Q: What does DFT-r2SCAN give for Ti6C5F in C2/m?
A: The volume-normalized absorption cross section of a small nanosphere in water (400–700 nm) is 12 μm²/μm³ and the volume-normalized absorption cross section of a small nanosphere in water (700–1350 nm) is 9.1 μm²/μm³.

Q: What does DFT-r2SCAN give for HfTi2C in R-3m?
A: The volume-normalized absorption cross section of a small nanosphere in water (400–700 nm) is 13 μm²/μm³ and the volume-normalized absorption cross section of a small nanosphere in water (700–1350 nm) is 8.6 μm²/μm³.